Within r2SCAN, P diffusion along the Σ3 (112)[1-10] symmetric tilt grain boundary in fcc Ir (remark: this method missed its lab check) is found to have a solute segregation energy from the preferred site in bulk iridium (negative for binding) of -1.37 eV.